First-principles data

low-cristobalite SiO2 (101) facet terminated by single silanols at 4.9/nm², C atom (in C4H10GaO3; bonded to 3 H and C) of the adsorbed product of the step O-GaEt2* + O3 → O-GaEt(CH2CH2-OOOH)* (earlier: GaEt3 binds at O-H and loses Et as C2H6), coverage 0.61 per nm² | r²SCAN+rVV10 (remark: the product may have lower forms) | C-H bond distance: 1.09 Å | interatomic distance between bonded C atoms: 1.53 Å | height relative to the topmost heavy atom of the surface before adsorption: 2.9 Å
clean Cu(111) surface, one impact of a neutral 5 eV F atom, incident along the normal, on a line that passes 0.71 Å from Cu at the top and 1.90 Å from Cu at the top, slab at 0 K, at the moment of the greatest force on the projectile | r²SCAN molecular dynamics (remark: one trajectory, not a mean) | total force on the impinging particle: 31.0 eV/Å | d(projectile–nearest Cu): 1.36 Å | projectile depth below the topmost host atom (negative if above): -1.08 Å
the reaction Ru(dmpd)2* → Ru(CH3C(CH)CHC(CH2)CH3)(dmpd)* + H* on Ru(0001) precovered with 10.1 H per nm², 1.59 nm² cell, dmpd: 2,4-dimethylpentadienyl | harmonic transition-state theory on RPBE//rev-vdW-DF2 (remark: the search may have missed a lower arrangement of the layer; any barrier to entering the layer is left out; may be too fast, as any rise to the separated fragments isn't counted) | common logarithm of the reaction probability per surface collision from the gas phase at 300 °C, layer blocking not included: -18.0
interstitial H near the interface of amorphous Al2O3 on monolayer MoS2, 1.0 Å into the amorphous Al2O3 from interface 1, bonded to 1 O at charge +1, bonded to 1 S at charge -1, Fermi level at the VBM of monolayer MoS2, against H2 molecules | HISS (remark: one site in one model; its depth differs with its charge; not checked against measurements) | defect formation energy E_f for q = -1: 3.33 eV
interstitial H atom near the interface of a Si3N4 layer on Si(111), 0.3 Å into the Si from interface 1, bonded to 1 N at charge +1, bonded to 1 Si at charge -1 | hybrid DFT (HSE06) (remark: one site in one model; shallow levels aren't counted; its depth differs with its charge) | charge state of lowest formation energy over the whole Si band gap: 1 e
ordered Ga0.25Al0.75P (#215), H on the P site, an ordered alloy | G0W0 from r²SCAN + r²SCAN relaxation energies (remark: a charge may not be stable; not converged with the cell's size; not checked against measurements) | ε(0/-) − Ev: 2.39 eV | ε(-/2-) − Ev: 2.42 eV
amorphous Ga-Zn oxide (Ga:Zn = 2:1), Ga atom (bonded to 5 O at 1.82 to 2.03 Å), defect-free, quenched sample 3 | r²SCAN with semicore states (remark: such values missed their lab check; a learned potential made the glass) | ⁷¹Ga quadrupolar coupling constant C_Q: -13.7 MHz
aqueous conversion of [Zr(C9H6NO)(OH)(H2O)4]²⁺ (distorted pentagonal bipyramidal, singlet, ligand bound by 1 phenolic O and 1 ring N) to [Zr(C9H7NO)(OH)2(H2O)4]²⁺ (pentagonal bipyramidal, singlet, ligand bound by 1 phenolic O, protonated at ring N), balanced by liquid water; ligand, in any protonation state: 8-hydroxyquinolinate | ωB97M-V/SMD//B3LYP-D4 with no outer waters (remark: not checked against measurements) | ΔG° at 25 °C: 12.7 kJ/mol
supported cluster of 4 rhenium atoms on bare β-Mo2N(001), lowest flat-lying form | DFT-PBEsol | smallest Re-Re separation within the cluster: 2.41 Å | shortest distance to a surface N atom: 2.01 Å | Σq_Bader over the cluster atoms: -0.35 e | Hirshfeld net spin population N↑ − N↓ of the cluster: 0.0 Bohr magnetons | adhesion energy relative to the free cluster frozen in its supported geometry (positive = bound): 13.55 eV
excess V atom in non-crystalline W39Si23N38, relaxed from the largest voids, mean over sites | PBEsol on r²SCAN geometries (remark: the same calculation in r2SCAN missed its lab check; a learned potential made the glass; the glass settled further at some sites; single hops understate the barrier to diffusion) | lowest single-hop migration barrier: 1.64 eV | saddle-point solution energy of the lowest-barrier hop vs. bulk V: 0.86 eV
Rh (#225), substitutional-interstitial Cl-O pair (Cl on the Rh site), 108-site supercell | RPBE on rescaled r²SCAN geometries (remark: not checked against measurements; the interaction reaches far, so further shells and periodic images may matter) | binding energy (most stable structure identified, positive for attraction and negative for repulsion): 1.002 eV
4H-SiC (P63mc) doped with 7.6×10²⁰ cm⁻³ Tl (1.56% of the C sublattice), periodic array of neutral dopants, site beside 4 Si (hexagonal), at the undoped r2SCAN lattice, site symmetry 3m, no spin-orbit coupling | DFT (r2SCAN) (remark: not checked against measurements; another form is close in energy, and other methods may prefer it) | calculated doping-induced change in the separation of the host-like conduction and valence band edges: 0.130 eV